Simulation summary

crystal	case	method	remark	result
bare W(110)	reaction HfCl4 → HfCl3* + Cl* at a full inhibitor layer of bis(dimethylamino)dimethylsilane (bound by SiMe2(NMe2)2 → SiC4H12N* + C2H6N*; 1.3 per nm²), 1.48 nm² cell, gas at 10 Pa	transition-state theory on optB88-vdW//r2SCAN+rVV10	not checked against measurements; from a constrained structure, not a true saddle; the inhibitors move aside, over an unknown barrier; the top may be a constrained point on the way into the layer; with estimated vibrations	activation energy for reaction out of the adsorbed state from the Arrhenius equation at 250 °C 0.22 eV
TiN (100), bare	reaction C4H7O* + H2 → butanal + H* at a full inhibitor layer of butanal (bound by butanal → C4H7O* + ½ H2; 5.6 per nm²), slab cell with a surface area of 1.78 nm²	r2SCAN+rVV10	-	q<sub>Bader</sub> of the reacting O atom at the transition state -1.25 e
a-HfO<sub>2</sub> (6.7 OH/nm²)	reaction O-[C4H12NSi]* + MoO2Cl2 → O-MoOCl2(O[C4H12NSi])* at a full inhibitor layer of bis(dimethylamino)dimethylsilane (bound by SiMe2(NMe2)2 + H* → SiC4H12N* + C2H7N; 1.7 per nm²), A = 1.19 nm², P = 10 Pa	transition-state theory on optB88-vdW//r2SCAN+rVV10	not checked against measurements; an unconfirmed saddle; one patch of a glass that a learned potential made; with estimated vibrations	log10 of the forward rate constant from the adsorbed state (s⁻¹) at 400 °C -5.0
(2×1)-O/Mo(110) with 1/2 ML of O at 3-fold sites	reaction Ru(EtCp)2 → C14H17Ru* + H* (by C-H scission, with the H going to the surface's O; Ru(EtCp)2 = bis(ethylcyclopentadienyl)ruthenium), A = 1.12 nm², P = 10 Pa	transition-state theory on rev-vdW-DF2//r2SCAN+rVV10	this method missed its lab check on sticking probabilities; crowded by its periodic images; the product can fall back, so it assumes a further step that takes 1 s; with estimated vibrations	log10 of the site-normalized net reaction rate in s⁻¹ at 150 °C, with competing channels neglected -5.5; log10 of the site-normalized net reaction rate in s⁻¹ at 250 °C, with competing channels neglected -7.2; log10 of the site-normalized net reaction rate in s⁻¹ at 350 °C, with competing channels neglected -8.3; log10 of the site-normalized net reaction rate in s⁻¹ at 450 °C, with competing channels neglected -9.1
clean copper (111) surface	reaction Ru(tmm)(CO)3 → Ru(tmm)(CO)2* + CO* (Ru(tmm)(CO)3 = tricarbonyl(trimethylenemethane)ruthenium) at a full inhibitor layer of HCOOH (bound by HCOOH → CHO2* + ½ H2; 6.7 per nm²), slab cell with a surface area of 1.48 nm²	rev-vdW-DF2//r2SCAN+rVV10	not checked against measurements; a lower path may exist; from a constrained structure, not a true saddle; the inhibitors move aside, over an unknown barrier	ΔE‡ relative to the separated reactants 1.50 eV; transition-state energy relative to the adsorbed state 1.94 eV; transition-state energy difference between the inhibited and uninhibited surfaces (inhibited − uninhibited, each at its best site) 1.55 eV
bare Pt(111)	reaction C2H3O2* → CH3* + CO2 at a full inhibitor layer of acetic acid (bound by AcOH → C2H3O2* + ½ H2; 7.2 per nm²), 1.67 nm² cell	transition-state theory on optB88-vdW//r2SCAN+rVV10	r2SCAN+rVV10 missed its lab check on layers' densities and losses; a higher saddle may lie on the way; faster ways of decomposing weren't searched	log10 of the site-normalized net reaction rate in s⁻¹ at 150 °C, with competing channels neglected -15.5; log10 of the site-normalized net reaction rate in s⁻¹ at 250 °C, with competing channels neglected -10.0; log10 of the site-normalized net reaction rate in s⁻¹ at 350 °C, with competing channels neglected -6.2; log10 of the site-normalized net reaction rate in s⁻¹ at 450 °C, with competing channels neglected -3.5
Si(100)-(2×1) surface with one NH<sub>2</sub> and one H per dimer and all NH<sub>2</sub> groups aligned on one side of the row	reaction MoOCl4 → MoCl4* + O*, A = 1.18 nm², P = 10 Pa	transition-state theory on r2SCAN+rVV10	this method missed its lab check on sticking probabilities; an electron probably moves on adsorption; with estimated vibrations	log10 of the site-normalized net reaction rate in s⁻¹ at 150 °C, with competing channels neglected 2.9; log10 of the site-normalized net reaction rate in s⁻¹ at 250 °C, with competing channels neglected 4.1; log10 of the site-normalized net reaction rate in s⁻¹ at 350 °C, with competing channels neglected 4.0; log10 of the site-normalized net reaction rate in s⁻¹ at 450 °C, with competing channels neglected 3.8
α-cristobalite SiO<sub>2</sub>(101) with a surface OCH<sub>3</sub> density of 4.9 nm⁻²	Mo(CO)6 adsorbed, slab cell with a surface area of 1.63 nm²	r2SCAN+rVV10	not checked against measurements; a lower, reacted state exists	E<sub>ads</sub> of the molecule (negative = bound) -0.52 eV
native oxide of Co metal (wurtzite CoO(0001) model, 5.7 bridging OH groups per nm²)	reaction O-H* + SiMe2(NMe2)2 → O-SiMe2(NMe2)* + HNMe2 (SiMe2(NMe2)2 = bis(dimethylamino)dimethylsilane), A = 1.40 nm², P = 10 Pa	transition-state theory on optB88-vdW//r2SCAN+rVV10	r2SCAN+rVV10 missed its lab check on sticking probabilities; a lower path may exist; includes a rearrangement of the surface; this method nearly closes the oxide's gap; with estimated vibrations	log10 of the site-normalized net reaction rate in s⁻¹ at 150 °C, with competing channels neglected -2.2; log10 of the site-normalized net reaction rate in s⁻¹ at 250 °C, with competing channels neglected -2.3; log10 of the site-normalized net reaction rate in s⁻¹ at 350 °C, with competing channels neglected -2.4; log10 of the site-normalized net reaction rate in s⁻¹ at 450 °C, with competing channels neglected -2.5
clean ruthenium (0001) surface	tetrakis(dimethylamido)hafnium adsorbed on a full inhibitor layer of phenol (bound by phenol → C6H5O* + ½ H2; 2.5 per nm²), less one molecule per cell,, slab cell with a surface area of 1.57 nm²	r2SCAN+rVV10	-	d<sub>min</sub>(H_molecule–Ru_surface) 2.71 angstrom; height of the precursor's Hf relative to the undisturbed layer's topmost non-H atom 3.1 angstrom; net QTAIM (Bader) charge of the adsorbed species 0.00 e
model native oxide of Mo: a-MoO<sub>3</sub>, 4.1 OH nm⁻²	reaction Ru(tmm)(CO)3 → Ru(tmm)(CO)2* + CO (Ru(tmm)(CO)3 = tricarbonyl(trimethylenemethane)ruthenium) at a full inhibitor layer of butanethiol (bound by BuSH + OH* → C4H9S* + H2O; 4.1 per nm²), slab cell with a surface area of 1.46 nm²	rev-vdW-DF2//r2SCAN+rVV10	not checked against measurements; one patch of a glass that a learned potential made	reaction energy from the separated reactants to the adsorbed products 1.30 eV
a-Al<sub>2</sub>O<sub>3</sub> (7.2 OH/nm²)	reaction Ru(cymene)(chd) → Ru(cymene)* + chd (Ru(cymene)(chd) = (1,3-cyclohexadiene)(p-cymene)ruthenium), A = 1.11 nm², P = 10 Pa	transition-state theory on HSE06-D3(BJ)//r2SCAN+rVV10	r2SCAN+rVV10 missed its lab check on sticking probabilities; a lower path may exist; crowded by its periodic images; includes a surface proton's move; one patch of a glass that a learned potential made; other bonds change too; the adsorbed product is no minimum; the products lie above the transition state; the saddle may be that of another motion; the slab has a lower form	log10 of the site-normalized net reaction rate in s⁻¹ at 150 °C, with competing channels neglected -25.0; log10 of the site-normalized net reaction rate in s⁻¹ at 250 °C, with competing channels neglected -18.7; log10 of the site-normalized net reaction rate in s⁻¹ at 350 °C, with competing channels neglected -15.2; log10 of the site-normalized net reaction rate in s⁻¹ at 450 °C, with competing channels neglected -12.7
amorphous Si3N4 with 4.3 NH2 and 4.3 NH per nm²	HfCl4 adsorbed on a full inhibitor layer of (3-aminopropyl)triethoxysilane (bound by APTES → SiC9H22NO3* + H*; 1.7 per nm²), less one molecule per cell,, 1.16 nm² cell	transition-state theory on ωB97M-V//r2SCAN+rVV10	not checked against measurements; one patch of a glass that a learned potential made; the slab has a lower form; with estimated vibrations	Arrhenius parameter E<sub>a</sub> of molecular desorption at 250 °C 2.60 eV; log10 of the rate coefficient for molecular desorption in s⁻¹ at 150 °C -12.2; log10 of the rate coefficient for molecular desorption in s⁻¹ at 250 °C -6.2; log10 of the rate coefficient for molecular desorption in s⁻¹ at 350 °C -2.2
amorphous WO3 with 4.1 OH per nm² (a model of tungsten's native oxide)	reaction O-H* + Mo(cht)(CO)3 → O-Mo(CO)3(cht·H)* (Mo(cht)(CO)3 = tricarbonyl(cycloheptatriene)molybdenum), 1.46 nm² cell, gas at 10 Pa	transition-state theory on HSE06-D3(BJ)//r2SCAN+rVV10	r2SCAN+rVV10 missed its lab check on sticking probabilities; a lower path may exist; one patch of a glass that a learned potential made	activation energy for reaction out of the adsorbed state from the Arrhenius equation at 250 °C 0.65 eV; log10 of the forward rate constant from the adsorbed state (s⁻¹) at 250 °C 6.3; log10 of the reverse rate constant in s⁻¹ at 250 °C 2.9; log10 of the gross forward rate per site in s⁻¹ at 250 °C, not corrected for the reverse reaction -0.8
clean iridium (111) surface	reaction Hf(NMe2)4 → C8H23HfN4* + H* (by C-H scission; Hf(NMe2)4 = tetrakis(dimethylamido)hafnium) at a full inhibitor layer of (dimethylamino)trimethylsilane (bound by SiMe3(NMe2) → SiC5H14N* + ½ H2; 1.9 per nm²), less one molecule per cell,, slab cell with a surface area of 1.59 nm²	optB88-vdW//r2SCAN+rVV10	not checked against measurements	ΔE‡ relative to the separated reactants -1.67 eV; transition-state energy relative to the adsorbed state 0.92 eV; transition-state energy difference between the inhibited and uninhibited surfaces (inhibited − uninhibited, each at its best site) 0.83 eV; reaction energy from the separated reactants to the adsorbed products -2.28 eV